DFT results

| formula | functional | remark | result |
|---|---|---|---|
| the reaction HCO* → CO* + H* on Si-terminated C54-TiSi2(111) | harmonic transition-state theory on r2SCAN+rVV10//rev-vdW-DF2 | the same calculation in rev-vdW-DF2 missed its lab check on barriers; no saddle was found on the path | log10 of the forward rate constant in s⁻¹ (200 °C) 7.0; log10 of the forward rate constant in s⁻¹ (300 °C) 8.3; log10 of the forward rate constant in s⁻¹ (400 °C) 9.3; log10 of the backward rate constant in s⁻¹ (300 °C, per site at unit coverages) 5.1 |
| cyclo[C(CH2CH3)CH2CH2CH2CH]* + * → cyclo[C(CH2CH3)CH2CH2CHCH]* + H* on NiAl(110) (Al/Ni-terminated) | harmonic transition-state theory on RPBE//rev-vdW-DF2 | the reactant is unbound in this method, so this means little | log10 of the forward rate constant in s⁻¹ (200 °C) 0.4; log10 of the forward rate constant in s⁻¹ (300 °C) 2.6; log10 of the forward rate constant in s⁻¹ (400 °C) 4.1 |